Computed values

rVV10 gives MnS₂O₆F₂ in No. 147 (remark: without LO-TO splitting) a top zone-centre optical mode of 1154 cm⁻¹. PBEsol gives B₂NP in No. 31 (remark: without LO-TO splitting) a top zone-centre optical mode of 996 cm⁻¹. SevenNet-l3i5 (machine-learned potential) predicts that SrPt₂Zn₄ in No. 136 (remark: without LO-TO splitting) has a top zone-centre optical mode of 182 cm⁻¹. EAM (force field) predicts that FeNi₄Al in No. 12 (remark: without LO-TO splitting) has a top zone-centre optical mode of 336 cm⁻¹. PET-OMat-S (machine-learned potential) gives PdCrO₄ in No. 65 (remark: without LO-TO splitting) a top zone-centre optical mode of 669 cm⁻¹. PET-MAD-S 1.6 (machine-learned potential) predicts that Fr₂Te₃ in No. 36 (remark: without LO-TO splitting) has a top zone-centre optical mode of 153 cm⁻¹. MACE-MPA-0 (machine-learned potential) predicts that IrRhCoNi in No. 160 (remark: without LO-TO splitting) has a top zone-centre optical mode of 252 cm⁻¹. PBEsol gives HfPd3Al2 in P-3m1 (remark: without LO-TO splitting) a top zone-centre optical mode of 307 cm⁻¹. MACE-MPA-0 (machine-learned potential) gives Ag₂SiTe₃ in No. 9 (remark: without LO-TO splitting) a top zone-centre optical mode of 324 cm⁻¹. PBEsol gives LaCuO3 in P21/c (remark: without LO-TO splitting) a top zone-centre optical mode of 635 cm⁻¹. PBEsol gives SrNi₂Ga₂ in No. 129 (remark: without LO-TO splitting) a top zone-centre optical mode of 232 cm⁻¹. PBEsol gives Y₂CuAl₃ in No. 156 (remark: without LO-TO splitting) a top zone-centre optical mode of 372 cm⁻¹. PBEsol gives Ba₂Ag₆In in No. 164 (remark: without LO-TO splitting) a top zone-centre optical mode of 133 cm⁻¹. PET-OMat-S (machine-learned potential) gives LaRu₂GeP in No. 107 (remark: without LO-TO splitting) a top zone-centre optical mode of 348 cm⁻¹. PBEsol predicts that CrRu₅Al₄ in No. 123 (remark: without LO-TO splitting) has a top zone-centre optical mode of 356 cm⁻¹. PBEsol gives Rh4CuAl5 in P4/mmm (remark: without LO-TO splitting) a top zone-centre optical mode of 401 cm⁻¹. r²SCAN predicts that Nb₂CoNi₃ in No. 194 (remark: doubtful; without LO-TO splitting) has a top zone-centre optical mode of 369 cm⁻¹. vdW-DF-cx gives YNi₂SiP in No. 107 (remark: without LO-TO splitting) a top zone-centre optical mode of 431 cm⁻¹. PBEsol gives LiTaRuSi in No. 216 (remark: without LO-TO splitting) a top zone-centre optical mode of 471 cm⁻¹. PBEsol predicts that CaFePN in P4/nmm (remark: without LO-TO splitting) has a top zone-centre optical mode of 956 cm⁻¹. PBEsol predicts that BaSrPt₂Ga₂ in No. 164 (remark: without LO-TO splitting) has a top zone-centre optical mode of 198 cm⁻¹. EAM (force field) gives W5Ag2 in C2/m (remark: without LO-TO splitting) a top zone-centre optical mode of 222 cm⁻¹. PET-OMat-S (machine-learned potential) predicts that BeHg₃S₄ in No. 121 (remark: without LO-TO splitting) has a top zone-centre optical mode of 475 cm⁻¹. PET-OMat-S (machine-learned potential) gives Pb5Sn2S7 in P-1 (remark: without LO-TO splitting) a top zone-centre optical mode of 211 cm⁻¹. MACE-MPA-0 (machine-learned potential) predicts that TaNb₅Ru₆ in No. 71 (remark: without LO-TO splitting) has a top zone-centre optical mode of 219 cm⁻¹. PBEsol predicts that Cr₂ZrS₄ in No. 12 (remark: without LO-TO splitting) has a top zone-centre optical mode of 367 cm⁻¹. PBEsol predicts that Li₂SrAg₂P₂ in No. 166 (remark: without LO-TO splitting) has a top zone-centre optical mode of 384 cm⁻¹. PBEsol gives Cu₂ZnSiS₃Se in No. 8 (remark: without LO-TO splitting) a top zone-centre optical mode of 484 cm⁻¹. PET-OMat-S (machine-learned potential) gives ZrNiSi in No. 129 (remark: without LO-TO splitting) a top zone-centre optical mode of 364 cm⁻¹. PBEsol predicts that Rh₂ZnIn₅ in No. 84 (remark: without LO-TO splitting) has a top zone-centre optical mode of 249 cm⁻¹. SevenNet-l3i5 (machine-learned potential) predicts that Sr₃MgIn in No. 63 (remark: without LO-TO splitting) has a top zone-centre optical mode of 133 cm⁻¹. PBEsol gives Pd₅Au in No. 12 (remark: without LO-TO splitting) a top zone-centre optical mode of 223 cm⁻¹.